| compound | system | theory | remark | result |
|---|---|---|---|---|
| the gas-phase reaction In(NEtMe)3 + H2S → In(NEtMe)2(SH) + HNEtMe | - | r²SCAN-D4//PBE0-D3(BJ) | not checked against measurements | reaction enthalpy at 298 K -84.4 kJ/mol |
| the gas-phase abstraction Al(C2H5)3 + CH3 → Al(CH3CH)(C2H5)2 + CH4 | - | ωB97M-V//ωB97X-D3(BJ) | - | reaction enthalpy at 298 K -52.9 kJ/mol; Gibbs energy of reaction at 100 °C and 1 bar -53.3 kJ/mol; Gibbs energy of reaction at 200 °C and 1 bar -53.3 kJ/mol; Gibbs energy of reaction at 300 °C and 1 bar -53.2 kJ/mol; Gibbs energy of reaction at 400 °C and 1 bar -53.1 kJ/mol |
| gas-phase reaction Hf(OEt)4 → HfH(OEt)3 + MeCHO | - | r²SCAN-D4//PBE0-D3(BJ) | not checked against measurements | reaction enthalpy at 298 K 224.8 kJ/mol |
| gas-phase reaction RuCl4 → RuCl3 + Cl | - | RPBE//PBE0-D3(BJ) | not checked against measurements; a ground state's spin is unsure | reaction enthalpy at 298 K 250.9 kJ/mol |
| the gas-phase ligand exchange SiH3N(CH3)2 + AlCl3 → SiH2ClN(CH3)2 + AlHCl2 | - | PW6B95-D3(BJ)//ωB97X-D3(BJ) | not checked against measurements | reaction enthalpy at 298 K 31.1 kJ/mol |
| gas-phase reaction SiBr3CH3 → SiBr3 + CH3 | - | optB88-vdW//PBE0-D3(BJ) | not checked against measurements | reaction enthalpy at 298 K 346.3 kJ/mol |
| the gas-phase ligand exchange Al(CH3)2Cl + Al(C2H5)3 → Al(C2H5)(CH3)Cl + Al(C2H5)2(CH3) | - | r²SCAN-D4//ωB97X-D3(BJ) | not checked against measurements | reaction enthalpy at 298 K -0.9 kJ/mol |
| gas-phase reaction Al(CH3CH(CH2)CH3)2(CH3) → Al(CH3CH(CH2)CH3)(CH3)2 + CH3CHCH2 | - | ωB97M-V//PBE0-D3(BJ) | not checked against measurements | reaction enthalpy at 298 K 78.8 kJ/mol |
| gas-phase reaction HfCp(NMe2)3 + NH3 → HfCp(NH2)(NMe2)2 + HNMe2 | - | CCSD(T)//PBE0-D3(BJ) | not checked against measurements | reaction enthalpy at 298 K 3.2 kJ/mol |
| gas-phase reaction HI → H + I | - | PBE0-D3(BJ) | not checked against measurements | reaction enthalpy at 298 K 286.0 kJ/mol; reaction entropy at 298 K and 1 bar 89 J/(mol K) |
| gas-phase reaction Pb(NEt2)2 → Pb(NHEt)(NEt2) + C2H4 | - | CCSD(T)//PBE0-D3(BJ) | not checked against measurements | reaction enthalpy at 298 K 61.8 kJ/mol |
| gas-phase reaction CH3N(CH3)CH2C(CH3)O → CH3C(CH2)O + N(CH3)2 | - | ωB97M-V//PBE0-D3(BJ) | not checked against measurements | reaction enthalpy at 298 K 300.5 kJ/mol |
| gas-phase reaction MoOCl4 + Si(OSiH3)3 → MoCl4 + Si(O)(OSiH3)3 | second reactant: a molecular model of an E′ centre, which is a threefold Si with an unpaired electron; surface modeled: silica | r²SCAN-D4//ωB97X-D3(BJ) | not checked against measurements; the pair has a much lower bound form, so the molecule may stay on the site instead | reaction enthalpy at 298 K -3.8 kJ/mol |
| the gas-phase oxidative addition RhCl(PF3) + SiH4 → RhH(SiH3)Cl(PF3) | - | PBE0-D3(BJ)//ωB97X-D3(BJ) | the same calculation in ωB97M-V missed its lab check on transition metals' reaction enthalpies | reaction enthalpy at 298 K -179.3 kJ/mol |
| the gas-phase abstraction Ru(dmbd)(CO)3 + OH → Ru(CH3C(CH2)C(CH2)CH2)(CO)3 + H2O | dmbd: 2,3-dimethylbutadiene | r²SCAN-D4//ωB97X-D3(BJ) | the same calculation in ωB97M-V missed its lab check on transition metals' reaction enthalpies | reaction enthalpy at 298 K -110.8 kJ/mol |
| the gas-phase reaction CH3NH2 → CH2NH + H2 | - | ωB97M(2)//PBE0-D3(BJ) | not checked against measurements | reaction enthalpy at 298 K 115.3 kJ/mol |
| gas-phase reaction CH3C(CH2)NCH2 → CH2CNCH2 + CH3 | - | ωB97M-V//PBE0-D3(BJ) | not checked against measurements | reaction enthalpy at 298 K 365.0 kJ/mol |
| gas-phase reaction WOI4 → WI4 + O | - | r²SCAN+rVV10//PBE0-D3(BJ) | not checked against measurements | reaction enthalpy at 298 K 563.9 kJ/mol |
| the gas-phase reaction cyclo[C(CH2CH3)(SiI3)CHCHCHCH] → cyclo[C(CH2CH3)(SiI2)CHCHCHCH] + I | - | PBE0-D3(BJ) | not checked against measurements | reaction enthalpy at 298 K 282.0 kJ/mol; reaction entropy at 298 K and 1 bar 147 J/(mol K) |
| abstraction IrH(CO)$_4$(g) + CH$_3$(g) → Ir(CO)$_4$(g) + CH$_4$(g) | - | PBE0-D3(BJ)//ωB97X-D3(BJ) | the same calculation in ωB97M-V missed its lab check on transition metals' reaction enthalpies; strong spin-orbit coupling is left out | reaction enthalpy at 298 K -135.1 kJ/mol |
| IrF$_6$ + HN(CH$_3$)$_2$ → Ir(N(CH$_3$)$_2$)F$_5$ + HF (protonolysis, gas phase) | - | ωB97M-V//ωB97X-D3(BJ) | this method missed its lab check on transition metals' reaction enthalpies; spin-contaminated; strong spin-orbit coupling is left out | reaction enthalpy at 298 K -191.8 kJ/mol; Gibbs energy of reaction at 100 °C and 1 bar -188.3 kJ/mol; Gibbs energy of reaction at 200 °C and 1 bar -187.4 kJ/mol; Gibbs energy of reaction at 300 °C and 1 bar -186.7 kJ/mol; Gibbs energy of reaction at 400 °C and 1 bar -186.1 kJ/mol |
| the gas-phase abstraction SiHCl3 + Cl → SiCl3 + HCl | - | CCSD(T)//ωB97X-D3(BJ) | - | reaction enthalpy at 298 K -38.8 kJ/mol |
| the gas-phase ligand exchange Ta((CH3)3CN)(N(CH3)2)3 + AlH3 → TaH((CH3)3CN)(N(CH3)2)2 + AlH2(N(CH3)2) | - | ωB97M-V//ωB97X-D3(BJ) | not checked against measurements | reaction enthalpy at 298 K -9.5 kJ/mol; Gibbs energy of reaction at 100 °C and 1 bar -26.1 kJ/mol; Gibbs energy of reaction at 200 °C and 1 bar -31.2 kJ/mol; Gibbs energy of reaction at 300 °C and 1 bar -36.4 kJ/mol; Gibbs energy of reaction at 400 °C and 1 bar -41.6 kJ/mol |
| gas-phase reaction BMe2(NHEt) → BMe2(NH2) + C2H4 | - | ωB97M(2)//PBE0-D3(BJ) | not checked against measurements | reaction enthalpy at 298 K 71.5 kJ/mol |